crystal & symmetry & functional & density of states N(E) averaged over approximately EF ± 0.2 eV [states/eV per atom] \\
\hline
InAl₈ intermetallic & No. 139 & DFT-r2SCAN & 0.403 \\